Computed values

| formula | symmetry | method | result | experiment |
|---|---|---|---|---|
| Hf6NTe2 | P21, #4 | DFT-r2SCAN | density ρ 10.75 g/cc; decomposition energy ΔEd (compound minus competing phases) 100 meV/atom; E_coh per atom 6.03 eV per atom; DOS at the Fermi level 0.54 per eV per atom | - |
| Al7Cu24Sb | Pm-3m, #221 | DFT (LDA) | density ρ 8.07 g/cc; decomposition energy ΔEd (compound minus competing phases) 34 meV/atom; DOS at the Fermi level 0.26 per eV per atom | - |
| Be3Cu2Mg | P6/mmm, #191 | DFT-r2SCAN | density ρ 4.36 g/cc; decomposition energy ΔEd (compound minus competing phases) 68 meV/atom; E_coh per atom 3.55 eV per atom; DOS at the Fermi level 0.26 per eV per atom | - |
| RhSiSe3 | R-3, #148 | r2SCAN+rVV10 | density ρ 5.75 g/cc; decomposition energy ΔEd (compound minus competing phases) 51 meV/atom; E_coh per atom 4.25 eV per atom | - |
| Ti3NbC4 | I4/mmm | DFT-r2SCAN | density ρ 5.66 g/cc; decomposition energy ΔEd (compound minus competing phases) -1 meV/atom; E_coh per atom 7.28 eV per atom; DOS at the Fermi level 0.23 per eV per atom | - |
| IrBaSi | Cmce, #64 | DFT-r2SCAN | density ρ 7.51 g/cc; E_coh per atom 5.45 eV per atom; DOS at the Fermi level 0.355 per eV per atom | - |
| SrZn3Ti4O12 | Im-3 | DFT-r2SCAN | density ρ 5.32 g/cc; decomposition energy ΔEd (compound minus competing phases) 50 meV/atom; E_coh per atom 5.76 eV per atom | - |
| AuPt3 | R3m, #160 | DFT-r2SCAN | density ρ 20.53 g/cc; decomposition energy ΔEd (compound minus competing phases) 23 meV/atom; E_coh per atom 5.07 eV per atom; DOS at the Fermi level 1.21 per eV per atom | - |
| Sc2MgC | P63/mmc | DFT-r2SCAN | density ρ 2.70 g/cc; decomposition energy ΔEd (compound minus competing phases) 8 meV/atom; E_coh per atom 4.79 eV per atom; DOS at the Fermi level 0.37 per eV per atom | - |
| SrHfO3 | Pnma | DFT-r2SCAN | density ρ 7.65 g/cc; decomposition energy ΔEd (compound minus competing phases) -49 meV/atom; E_coh per atom 7.00 eV per atom | density 7.6 g/cm³ (orthorhombic perovskite) |
| InNaI3 | R-3, #148 | r2SCAN+rVV10 | density ρ 4.42 g/cc; decomposition energy ΔEd (compound minus competing phases) 28 meV/atom; E_coh per atom 2.54 eV per atom | - |
| V3Ni2CuSr2O12 | C2/c, #15 | r2SCAN+U | density ρ 4.64 g/cc; decomposition energy ΔEd (compound minus competing phases) 45 meV/atom | - |
| Cd2Pd2OsZr2 | I4/mmm, #139 | DFT-r2SCAN | density ρ 10.58 g/cc; decomposition energy ΔEd (compound minus competing phases) 22 meV/atom; E_coh per atom 4.78 eV per atom; DOS at the Fermi level 0.44 per eV per atom | - |
| NaAg3Ru2S6O24 | P-1, #2 | r2SCAN+U | density ρ 3.99 g/cc; decomposition energy ΔEd (compound minus competing phases) -11 meV/atom | - |
| MnSiTe3 | P-31m, #162 | DFT-r2SCAN | density ρ 5.19 g/cc; E_coh per atom 3.24 eV per atom; DOS at the Fermi level 0.447 per eV per atom | - |
| Zn4InAsSe4 | R3m | r2SCAN+rVV10 | density ρ 5.37 g/cc; decomposition energy ΔEd (compound minus competing phases) 32 meV/atom; E_coh per atom 3.02 eV per atom | - |
| Ga2Zn3Ba | Cmcm, #63 | DFT (LDA) | density ρ 6.85 g/cc; decomposition energy ΔEd (compound minus competing phases) 83 meV/atom; DOS at the Fermi level 0.26 per eV per atom | - |
| AlHg2Pd2 | Cmmm, #65 | DFT-r2SCAN | density ρ 12.15 g/cc; decomposition energy ΔEd (compound minus competing phases) 24 meV/atom; DOS at the Fermi level 0.31 per eV per atom | - |
| Cd4Se3S | Pmn21 | r2SCAN+rVV10 | density ρ 5.42 g/cc; decomposition energy ΔEd (compound minus competing phases) 2 meV/atom; E_coh per atom 2.80 eV per atom | - |
| Au3Cu | I4/mmm, #139 | DFT-r2SCAN | density ρ 16.82 g/cc; E_coh per atom 3.56 eV per atom; DOS at the Fermi level 0.26 per eV per atom | - |
| K8Zn4Ge4O15 | P21 | DFT-r2SCAN | density ρ 3.85 g/cc; decomposition energy ΔEd (compound minus competing phases) 11 meV/atom; E_coh per atom 4.11 eV per atom | - |
| ZrAlTe | P4/nmm, #129 | DFT-r2SCAN | density ρ 6.06 g/cc; decomposition energy ΔEd (compound minus competing phases) 153 meV/atom; E_coh per atom 4.53 eV per atom; DOS at the Fermi level 0.44 per eV per atom | - |
| AlHSiO4 | P2/m, #10 | DFT-r2SCAN | density ρ 3.93 g/cc; decomposition energy ΔEd (compound minus competing phases) 145 meV/atom; E_coh per atom 5.71 eV per atom | AlHSiO4 (phase Egg, P21/c): density 3.84 g/cm³ |
| Sm3AlO6 | P21/c | r2SCAN+rVV10 | density ρ 7.46 g/cc; decomposition energy ΔEd (compound minus competing phases) 128 meV/atom | - |
| HfCdMgO4 | P4122, #91 | r2SCAN+rVV10 | density ρ 7.09 g/cc; decomposition energy ΔEd (compound minus competing phases) 41 meV/atom; E_coh per atom 5.89 eV per atom | - |
| Rb2Na3Lu5O10 | R-3m | DFT-r2SCAN | density ρ 7.37 g/cc; decomposition energy ΔEd (compound minus competing phases) 14 meV/atom; E_coh per atom 5.74 eV per atom | - |
| GaSiS | R-3m, #166 | r2SCAN+rVV10 | density ρ 3.37 g/cc; decomposition energy ΔEd (compound minus competing phases) 27 meV/atom; E_coh per atom 4.13 eV per atom | - |
| Ir4Sr5As4Br2F4 | I4/mmm, #139 | DFT-r2SCAN | density ρ 7.64 g/cc; decomposition energy ΔEd (compound minus competing phases) 1 meV/atom; E_coh per atom 5.02 eV per atom; DOS at the Fermi level 0.23 per eV per atom | - |
| YCa2LiO4 | I41/amd, #141 | DFT-r2SCAN | density ρ 3.79 g/cc; decomposition energy ΔEd (compound minus competing phases) 54 meV/atom; E_coh per atom 5.79 eV per atom | - |
| ScSiSe | P4/nmm, #129 | DFT-r2SCAN | density ρ 4.47 g/cc; E_coh per atom 4.87 eV per atom; DOS at the Fermi level 0.352 per eV per atom | - |
| MgLu4Cs2Te8 | Pmma, #51 | r2SCAN+rVV10 | density ρ 6.53 g/cc; decomposition energy ΔEd (compound minus competing phases) 38 meV/atom; E_coh per atom 4.26 eV per atom | - |
| ScBaKSiO5 | P63/mmc, #194 | DFT-r2SCAN | density ρ 4.04 g/cc; decomposition energy ΔEd (compound minus competing phases) 46 meV/atom; E_coh per atom 6.01 eV per atom | - |